DFT results

| compound | system | functional | remark | result |
|---|---|---|---|---|
| thermal ALD of NiSi2 on Si-terminated NiSi2(111) using Ni(allyl)Cp followed by SiH3CH3 | doses: 10 Pa for 2 s then 100 Pa for 10 s, with 5 s purges | a mean-field microkinetic model on rev-vdW-DF2 (worse than guessing on published processes) | this model missed its lab check; growth from the precursor alone may be false; the model has no sink for the precursor's carbon, so any that stays limits growth; saturation is unsure, as dense layers rebuild the surface; no growth of NiSi2, with solid C favoured; that may be false, as this functional puts deposition too far uphill; not yet steady | net Ni growth per cycle (100 °C) 0.011 atoms/nm²; net Si growth per cycle (100 °C) 0.00 atoms/nm²; net Ni growth per cycle (200 °C) 0.026 atoms/nm²; net Si growth per cycle (200 °C) 0.018 atoms/nm² |
| thermal ALD of Ni2Si on Ni-terminated δ-Ni2Si(100) (axes b < a < c) from NiCp2, then Si2H6 | doses: 10 Pa for 2 s then 100 Pa for 10 s, with 5 s purges | a mean-field microkinetic model on RPBE//rev-vdW-DF2 (worse than guessing on published processes) | this model missed its lab check; the model has no sink for the precursor's carbon, so any that stays limits growth; saturation is unsure, as dense layers rebuild the surface; no growth of Ni2Si; that may be false, as this functional puts deposition too far uphill | net Ni growth per cycle (100 °C) 0.00 atoms/nm²; net Si growth per cycle (100 °C) 0.00 atoms/nm²; net Ni growth per cycle (200 °C) 0.00 atoms/nm²; net Si growth per cycle (200 °C) 0.00 atoms/nm²; net Ni growth per cycle (300 °C) 0.00 atoms/nm²; net Si growth per cycle (300 °C) 0.00 atoms/nm² |
| thermal ALD of NiSi on Ni/Si-terminated NiSi(111) from Ni(dmap)2, then SiH4, then H2 | doses: 10 Pa for 2 s then 100 Pa for 10 s then 100 Pa for 10 s, with 5 s purges, dmap: 1-dimethylamino-2-propoxide | a mean-field microkinetic model on optB88-vdW//rev-vdW-DF2 (worse than guessing on published processes) | this model missed its lab check; the precursor already loosens a ligand as it lands; the model has no sink for the precursor's carbon, so any that stays limits growth; saturation is unsure, as dense layers rebuild the surface; no growth of NiSi, with solid SiO2 favoured; that may be false, as this functional puts deposition too far uphill | net Ni growth per cycle (100 °C) 0.00 atoms/nm²; net Si growth per cycle (100 °C) 0.00 atoms/nm²; net Ni growth per cycle (300 °C) 0.14 atoms/nm²; net Si growth per cycle (300 °C) 0.28 atoms/nm² |